r2SCAN ΔSCF on r2SCAN+rVV10 geometries predicts that a C atom (in C6H15HfO3; bonded to 2 H, O and C; one of 3 alike) of the adsorbed product of the step O-H* + Hf(OEt)4 → O-Hf(OEt)3* + EtOH on α-cristobalite SiO2(101) with 4.9 single silanols per nm² (coverage 0.61 per nm²) (remark: not checked against measurements; the product may have lower forms) has a core-level C 1s binding-energy shift (relative to C bonded to 2 H, O and C in gaseous Hf(OEt)4) of -0.12 eV.